Calculated properties

- AlB2-type tantalum diboride in No. 191: PW91 density of states N(E) averaged over approximately E<sub>F</sub> ± 0.2 eV 0.343 states/eV per atom, Fermi velocity averaged over the Fermi surface 8.573 10⁵ m/s